Calculated properties

Within PBEsol, Cd₃Mg₃SSe₅ in P3m1 is found to have a calculated band gap of 1.16 eV.